Computed values

Ta self-diffusion along the Σ3 (112)[1-10] symmetric tilt grain boundary in bcc Ta; DFT (PBEsol) (remark: the same calculation in r2SCAN missed its lab check); formation energy of the Ta vacancy: 2.75 eV; formation energy of the Ta self-interstitial: 4.06 eV